First-principles data

Calculations on Lu3In3GeF22 (space group R-3) with HSE06 yield a calculated least direct gap of 7.10 eV. Calculations on CaRhH3 (space group Pm-3m) with r2SCAN with the coupling to phonons yield a Sommerfeld coefficient γ in r2SCAN of 2.29 mJ/(mol K²). Calculations on KGeAs (space group P63mc) with r2SCAN+rVV10 yield a volume of 26.8 Å³/atom. With r2SCAN+rVV10, we obtain for ordered Sn0.5Ge0.5S (space group Pmc21) a calculated least direct gap of 1.44 eV. With r2SCAN, of the electrons alone, at long wavelengths, we obtain for Ge2P2S6 (space group P21/c) a birefringence of 0.416 and a refractive index of 2.554. With r2SCAN, we obtain for TaW4SiB2 (space group I4/mcm) a magnetic moment of 0.00 μB/atom. With PBEsol, we obtain for LuNiPb (space group F-43m) a logarithmic mean energy of the phonons that couple of 10.7 meV, a London penetration depth without defects of 62 nm, a coherence length without defects of 207 nm, a spread of the superconducting gap over the Fermi surface of 31 % and a product of λ and the phonons' mean square energy of 109 meV². With r2SCAN+rVV10, we obtain for K2NbOBr4 (space group P4mm) a formation energy of -1.87 eV/atom. Calculations on AsTeI (space group C2/m) with r2SCAN+D4 yield a calculated band gap of 0.67 eV. With r2SCAN, we obtain for YbIn2Sn (space group P4/mmm) a density of 8.69 g/cm³, an energy above competing phases of -4 meV/atom, a cohesive energy of 2.99 eV/atom and a states at Fermi level of 0.60 per eV per atom. Calculations on Li3NiMnO5 (space group P2/c) with r2SCAN+U yield a density of 4.30 g/cm³ and an energy above competing phases of 12 meV/atom. With r2SCAN+rVV10, we obtain for CaThAs2 (space group R-3m) a formation energy of -1.60 eV/atom. Calculations on Ba2HgO3 (space group R-3m) with r2SCAN+rVV10 yield a volume of 22.3 Å³/atom. With HSE06, we obtain for anatase HfO2 (space group I41/amd) a formation energy of -3.63 eV/atom. As measured, HfO2 (monoclinic, P21/c) has a formation enthalpy of -1144.7 kJ/mol (298 K). With r2SCAN, we obtain for Na2CdPb (space group F-43m) a width of the hyperbolic range of photon energy of 0.00 eV, a chroma C* of 8, a lightness L* of 86, a redness a* of -8, a yellowness b* of 2 and a least plasma energy over polarisations of 2.51 eV. Calculations on Na2MgSnTe4 (space group Pc) with r2SCAN+rVV10 yield a volume of 32.2 Å³/atom. Calculations on infinite-layer SrFeO2 with r2SCAN yield a density of 5.31 g/cm³ and a cohesive energy of 5.28 eV/atom. With r2SCAN, we obtain for Mn4AlB4 (space group Immm) a magnetic moment of 0.00 μB/atom. Calculations on CsZnPS4 (space group I-4) with r2SCAN+rVV10 yield a formation energy of -0.87 eV/atom. With r2SCAN, we obtain for CsVB2O6 (space group Cc) a static dielectric constant of 8.0. With r2SCAN+rVV10, we obtain for CuMg2I5 (space group Cmcm) (remark: or more) a hole mass in the heaviest direction of 50 mₑ. Calculations on Li2RuSi (space group P4/nmm) with PBEsol yield a density of 4.62 g/cm³ and a states at Fermi level of 0.27 per eV per atom. With r2SCAN, we obtain for Ca2AgAl3 (space group R-3m) a volume of 21.1 Å³/atom. Calculations on Ti4NiH5 (space group Imm2) with r2SCAN yield a density of 4.75 g/cm³, an energy above competing phases of 34 meV/atom, a cohesive energy of 3.96 eV/atom and a states at Fermi level of 0.50 per eV per atom.